Simulation summary

methylated amorphous SiO2 (a model of SiOCH), with 2.8 Si-CH3 and 1.4 OH per nm², carrying the product of O-H* + Ru(EtCp)2 → O-Ru(EtCp)* + EtCpH, reaction Ru(EtCp)* + H2 → RuH(EtCp)* + H* (with that H on an atom that held the fragment), 1.45 nm² cell, gas at 10 Pa | transition-state theory on ωB97M-V//r2SCAN+rVV10 (remark: not checked against measurements; one patch of a glass that a learned potential made; the precursor's own reaction is doubtful; the product can fall back, so it assumes a further step that takes 1 s; the slab may have a lower form) | log10 of the net turnover frequency in s⁻¹ at 150 °C, neglecting competing reactions -15.3 | log10 of the net turnover frequency in s⁻¹ at 250 °C, neglecting competing reactions -14.3 | log10 of the net turnover frequency in s⁻¹ at 350 °C, neglecting competing reactions -13.7 | log10 of the net turnover frequency in s⁻¹ at 450 °C, neglecting competing reactions -13.2
amorphous indium gallium zinc oxide with an atomic ratio of In:Ga:Zn = 1:3:2, Ga atom (neighbours O at 1.82, 1.83 and 1.83 Å; H at 1.69 Å; nearest metal Zn at 2.98 Å; 1.69 Å from the defect) at an O vacancy holding two H (charge +2; as one H on metal and a hydroxyl; the missing O was bonded to 2 In, 1 Ga and 1 Zn; nearest metals Ga at 1.7 Å, In at 2.2 Å, Zn at 2.6 Å, In at 2.7 Å and Ga at 3.7 Å) | r2SCAN meta-GGA (remark: not checked against measurements; a learned potential made the glass; without the cell's charged background, about 0.2 eV higher per unit of positive charge; with the core hole its sign may differ) | initial-state Ga 1s binding energy relative to the average for gallium in the defect-free film 0.12 eV | ΔE_B(Ga 1s, initial state) with respect to the same site in the defect-free cell 0.52 eV
O interstitial in a stack of amorphous HfO₂ between two TiN(001) electrodes, 1.9 Å from the outermost atomic plane of the electrode at interface 2, 8.6×10¹³ cm⁻² | r2SCAN meta-GGA (remark: one site in one model; the defect moves or rebonds away from this site) | electrons donated by the defect to the electrode (Bader) -0.82 | nearest-neighbor distance of the O atom, to Hf 1.95 Å | net Bader charge of the O atom -1.30 e
hydrogenated amorphous SiCN with 39 atomic percent hydrogen (simulated as Si₃₆N₂₂C₂₈H₅₄), reaction Si-N + HF → Si-F + H-N of one molecule with one Si-N bond, single representative site, d(Si–N) = 1.73 Å, attacked Si coordination: 1 H + 3 N, leaving N coordination: 3 Si, ∠Si–N–Si = 100° and 131° to the breaking bond | r2SCAN+rVV10 (remark: the glass is a bond-switching model; the attacked bond doesn't fully break) | ZPE-corrected minus uncorrected reaction energy (both measured from the free gas and the empty glass) 0.13 eV
cluster of 2 Cu atoms on the bare NiAl(110) surface, putative global minimum, unreacted with the surface | r2SCAN+rVV10 (remark: this method missed its lab check) | energy gain per atom on clustering of isolated adatoms (positive if clustering is favorable) 0.06 eV | detachment energy of one atom to an isolated adatom 0.11 eV | excess energy per atom relative to the bulk metal 0.62 eV | energy released per atom on forming the adsorbed cluster from free gas-phase atoms (positive if exothermic) 3.52 eV
gaseous RuF2Cl2, name: dichlorodifluororuthenium | r2SCAN-D4//ωB97X-D3(BJ) (remark: not checked against measurements) | first VDE of the corresponding monoanion 4.26 eV
TiO₂ (rutile, 16 f.u.) with Ga-for-Ti substitution (×3) and interstitial Ga (×1), most stable configuration found, cell and ions fully relaxed, P1 symmetry, ideal rutile axes (a ≤ b) | GGA-PBEsol (remark: the same calculation in PBEsol on the r2SCAN+rVV10 structure missed its lab check; the rutile cell can't hold a distortion that may lower it) | ε_∞ along a 5.92 | b-axis optical permittivity 5.84 | ε_∞ along c 7.11
isolated neutral Mg–Sb diatomic system, lowest-energy state found, ratio of the interatomic potential to the unscreened nuclear repulsion | scalar-relativistic r2SCAN (remark: not checked against measurements) | ratio of the interatomic potential to the unscreened nuclear Coulomb repulsion at 2 Å 0.000454 | ratio of the interatomic potential to the unscreened nuclear Coulomb repulsion at 2.2 Å 9.85e-05 | ratio of the interatomic potential to the unscreened nuclear Coulomb repulsion at 2.4 Å -7.23e-05 | ratio of the interatomic potential to the unscreened nuclear Coulomb repulsion at 2.6 Å -0.000182
amorphous W₂N with one added Be atom, atom relaxed after insertion at the largest voids, unweighted mean over sites | RPBE on r2SCAN geometries (remark: not checked against measurements; a learned potential made the glass; the glass settled further at some sites) | solution energy with respect to elemental bulk Be -0.30 eV
partially Cl-substituted Si(100)-(2×1):H (one H per dimer atom, 5.1 H nm⁻² exchanged for Cl), removal of one surface atom as SiCl2(g), lateral cell area of 1.18 nm² | HSE06//r2SCAN+rVV10 (remark: not checked against measurements; an upper bound) | E_rem, lowest value among the sites found, any ligands sourced from the surface 5.24 eV
N solute atom at the [001] symmetric tilt Σ5 (310) grain boundary in face-centred cubic Cu, areal solute density 1/0.81 nm⁻² | r2SCAN meta-GGA (remark: only its sign was checked against measurements) | Rice-Wang ΔW_sep per solute, most favorable free-surface site on either side of the fracture (< 0 embrittling) -0.51 eV | change in ideal work of separation per area, solute in its most stable free-surface site on either side -0.10 J/m^2
vacancy-compensated Sm-doped Pca2₁ Hf₀.₅Zr₀.₅O₂, Sm on 6.25% of cation sites and vacancies on 1.56% of O sites, no applied stress, one quasirandom Hf₁₅Zr₁₅Sm₂O₆₃ supercell, single-domain homogeneous reversal, Pbcm-mediated, O crossing from one side of the cation planes to the other | r2SCAN+rVV10 (remark: not checked against measurements) | polarization reversal barrier 139.9 meV per formula unit | energy difference between the reversed and initial states at fixed dopant positions 4.4 meV per formula unit | ½ΔP on switching, c-axis component 65.8 μC/cm2
CH₃OH* → CH₃* + OH* on Rh(111) precovered with 6.0 Cl atoms/nm², simulation cell of 1.01 nm² in the surface plane | harmonic transition-state theory on r2SCAN+rVV10//rev-vdW-DF2 (remark: the same calculation in rev-vdW-DF2 missed its lab check on clean surfaces' barriers; the slab's lower magnetic state isn't used) | log10 of the forward rate constant in s⁻¹ at 200 °C -7.3 | log10 of the forward rate constant in s⁻¹ at 300 °C -3.9 | log10 of the forward rate constant in s⁻¹ at 400 °C -1.5 | log10(k_rev/s⁻¹) at 300 °C, per site at unit coverages -2.2 | log10 γ (reaction probability per gas-phase collision with the surface, no blocking by the layer, 300 °C) -12.8
bare W(110) surface, reaction Ru(chd)(CO)3 → Ru(chd)(CO)2* + CO* (Ru(chd)(CO)3 = tricarbonyl(1,3-cyclohexadiene)ruthenium), lateral cell area: 1.13 nm² | r2SCAN+rVV10 (remark: this method missed its lab check on barriers) | activation energy E_a referenced to the adsorbed state 0.38 eV | E_TS − E(separated reactants) -5.38 eV
gas-phase dissociative electron attachment e⁻ + InMe(vinyl) → In(vinyl)⁻ + CH3 | PBE0-D3(BJ)//ωB97X-D3(BJ) (remark: not checked against measurements) | thermodynamic threshold energy at 0 K 0.77 eV
PtOF⁻(g) → PtO(g) + F⁻(g) | ωB97M-V//ωB97X-D3(BJ) (remark: not checked against measurements) | reaction energy for dissociation at 0 K 4.18 eV
vacancy at a Ge site in free-standing monolayer puckered GeSe | HSE06 hybrid DFT (remark: the carrier is lower when delocalised; one charge is never the lowest in HSE06 (negative U); an unsure charge correction; such values missed their lab check) | (2+/1+) CTL above the VBM -0.04 eV | (2+/1+) CTL below the CBM 1.94 eV | (+2/+1) charge transition level relative to the vacuum level -5.15 eV
gas-phase dissociative electron attachment e⁻ + BH2(OEt) → BH(OEt)⁻ + H | B2GP-PLYP-D3(BJ)//ωB97X-D3(BJ) (remark: not checked against measurements) | thermodynamic threshold energy at 0 K 4.38 eV
Mg in place of one Ni atom 0.7 Å below the Si-terminated NiSi2(111) surface, Mg relaxes off the site | BEEF-vdW on rescaled rev-vdW-DF2 geometries (remark: the same calculation in rev-vdW-DF2 missed its lab check on pure metals; reference state: metastable, as a structure with a displaced host atom lies lower) | impurity segregation energy, E(this site) − E(same site type 3.8 Å deep) -1.97 eV
MgO (space group Fm-3m), Na on Mg's site, charge -1, no free-carrier scattering, 1e20 defects/cm³ | r2SCAN + T-matrix and Boltzmann transport (remark: this method missed its lab check on dopants that give free carriers) | κ_L (300 K, defect mass perturbation only) 53.7 W/mK
the reaction Mo(acac)* → Mo(CH3C(O)CC(CH3)O)* + H* on Mo(110), acac: acetylacetonate | harmonic transition-state theory on r2SCAN+rVV10//rev-vdW-DF2 (remark: the same calculation in rev-vdW-DF2 missed its lab check on barriers) | log10 of the forward rate constant in s⁻¹ at 200 °C 8.0 | log10 of the forward rate constant in s⁻¹ at 300 °C 8.9 | log10 of the forward rate constant in s⁻¹ at 400 °C 9.6 | log10(k_rev/s⁻¹) at 300 °C, per site at unit coverages 4.1
gas-phase reaction VOI3 → VOI2 + I | a collision-limit estimate on CCSD(T)//PBE0-D3(BJ) (remark: not checked against measurements) | log10 of an upper bound on the high-pressure rate constant in s⁻¹ at 200 °C -4.5 | log10 of an upper bound on the high-pressure rate constant in s⁻¹ at 300 °C -0.7 | log10 of an upper bound on the high-pressure rate constant in s⁻¹ at 400 °C 2.0
the fourth transition state in the aqueous cleavage of the Si-N bond of Si(NH2)2F-NHSiH3 (a cluster model of silicon nitride) by F⁻, 6 further explicit waters, etchant at 1 mol/L, associative path; at this point: 2 H transfers | B3LYP-D4/C-PCM | Si–N distance to the leaving group 1.735 Å | absolute value of the imaginary frequency 962 1/cm
wurtzite gallium(III) nitride, magnesium substituting for gallium next to boron substituting for gallium (MgGa–BGa), charge -1, atom: B with 4 N at 1.59 to 1.70 Å, part of the defect | HSE06 ΔSCF on r2SCAN geometries (remark: such values missed their lab check, which had only other elements) | B 1s binding energy minus that of boron substituting for gallium in charge state 0 -0.51 eV